PBEsol gives an extra H atom at an interstitial site in an m-HfO2(010) stack between TiN(001) electrodes, O-enriched by 7.5 per nm² (3.9 Å inside the electrode from interface 2, 9.4×10¹³ per cm²) (remark: one site in one model; only metastable here) a qB(H), the net Bader charge of 0.23 e.